Calculated properties

We ran DFT (r2SCAN) on ZnInON [Pca2₁, #29] (remark: without LO-TO splitting) and found that its highest Γ-point phonon frequency is 599 1/cm.
We ran DFT (r2SCAN) on EuGaSn [P6₃/mmc, #194] and found that its centroid of the phonon DOS is 112 1/cm, its Debye temperature from the mean phonon frequency is 214 K, its largest phonon DOS gap is 23 1/cm, its zero-point vibrational energy is 20.8 meV per atom and its specific heat capacity at constant volume cV (T = 298 K) is 0.214 kJ/(kg K).
We ran DFT (r2SCAN) on Bi₃(TeO₆)(BO₃) [P6₃, #173] and found that its maximum thickness-shear electromechanical coupling coefficient k² is 1.1 %, its thin-film piezo coefficient e31f (max.) is 0.32 C m⁻² and its largest piezoelectric energy harvesting (PEH) figure of merit is 0.36 GPa.
We ran DFT (r2SCAN) on BaSrRhO₃ [C2/m, #12] (evaluated at temperature T = 300 K) and found that its force from third-order IFCs as % of that from second-order IFCs at classical thermal displacements is 18, its four-phonon share of heat-carrying phonon scattering in per cent is 6 and its coherence contribution to lattice thermal conductivity in percent is 4.